PdNO2Cl6 in Cmmm, No. 65, 1.5 GPa by rVV10 → electronic density of states near the Fermi level (within about 0.2 eV) 0.792 states/eV per atom, spin polarization near EF -34.91 %, maximum local spin moment 0.116 Bohr magnetons